With DFT (r2SCAN), we obtain for La3AlC [Pm-3m] a mass density of 5.32 g/cm³, an E_hull (compound itself excluded from the hull) of 37 meV atom⁻¹, a cohesion energy of 4.88 eV/atom and an electronic DOS g(EF) of 0.62 per eV per atom. Calculations on F9 Ti4 [Pm3̄m, No. 221] with r2SCAN+U yield a calculated electronic band gap of 0.00 eV. Calculations on H6 Rb2 Si1 [Fm3̄m, No. 225] with G0W0@r2SCAN, before the exciton yield a calculated G0W0 band gap without excitonic effects of 4.85 eV. Calculations on Ge2 Ir1 Lu2 [C2/m, No. 12] with DFT (r2SCAN) yield a net magnetization of 0.00 μB/atom. Calculations on kesterite Ag₂CdSnSe₄ with hybrid DFT (HSE06) yield a B (HSE06) of 46 GPa, a shear modulus (HSE06) of 14 GPa and a modulus of elasticity (HSE06) of 39 GPa. With DD-RSH-CAM with spin-orbit coupling, we obtain for In2 S1 Se2 [R3m, No. 160] an offset of the lowest direct gap above the band gap calculated with DD-RSH-CAM of 0.00 eV. Calculations on In3AlTe6 [Cm] with DFT (r2SCAN) yield a mass density of 4.58 g/cm³, an E_hull (compound itself excluded from the hull) of 14 meV atom⁻¹ and a cohesion energy of 2.90 eV/atom. With DFT (r2SCAN), we obtain for As7 Lu2 Ni12 [P6̄, No. 174] a calculated electronic band gap of 0.00 eV.